Simulation summary

strontium peroxide (001) deposited on zinc thioaluminate (100) by r2SCAN+rVV10 -> work of separation 0.398 J/m², shortest distance across 1.88 Å, interface dipole -2.23 eV
sodium pentasulfide (011) deposited on magnesium titanate (10-14) by r2SCAN+rVV10 -> work of separation 0.502 J/m², shortest distance across 2.21 Å, interface dipole -0.808 eV
Ni(001) on BeO(11−20) (wurtzite structure) by r2SCAN+rVV10 (remark: this method failed a lab check: a work of adhesion's change between two substrates) -> work of separation 1.14 J/m², work of adhesion (at most twice the metal's surface energy) 1.14 J/m², contact angle 128 degrees [experiment: Ni on BeO: work of adhesion 0.187 J/m² (liquid metal)]
monoclinic molybdenum dioxide (10-1) deposited on barium carbonate (001), lattice match 2 by r2SCAN+rVV10 (remark: this method failed a lab check: work of separation) -> work of separation 0.320 J/m²
Immm LiC(101) on Fd-3m Si(110) by r2SCAN+rVV10 -> work of separation 0.681 J/m², shortest distance across 1.88 Å, interface dipole -1.39 eV
dirhodium phosphide (100) deposited on TiAlN2(001) [rock salt (100)] by r2SCAN+rVV10 -> work of separation 3.70 J/m², shortest distance across 2.16 Å, contact potential 2.94 eV
HfMo2(111) deposited on iron platinum (101) by r2SCAN+rVV10 -> work of separation 4.73 J/m², shortest distance across 2.47 Å, contact potential -1.17 eV
gadolinium antimonide (100) deposited on trinickel diselenide (10-11) by r2SCAN+rVV10 -> work of separation 0.901 J/m², shortest distance across 2.58 Å, contact potential -0.553 eV
Pm-3m NiAl(110) on Pm-3m FeCo(110) by r2SCAN+rVV10 -> work of separation 4.65 J/m², shortest distance across 2.47 Å, contact potential -0.149 eV
Fm-3m Cs2TeCl6(111) on P42/nmc HfO2(101) by r2SCAN+rVV10 -> work of separation 0.408 J/m², shortest distance across 2.96 Å, interface dipole -1.02 eV
tin(110) deposited on V2B3(111), lattice match 2 by r2SCAN+rVV10 -> work of separation 2.00 J/m², shortest distance across 2.46 Å, contact potential -0.264 eV
RbErO2(0001) deposited on indium monoselenide (0001) (P63/mmc) by r2SCAN+rVV10 -> work of separation 0.296 J/m², shortest distance across 3.64 Å, interface dipole -2.65 eV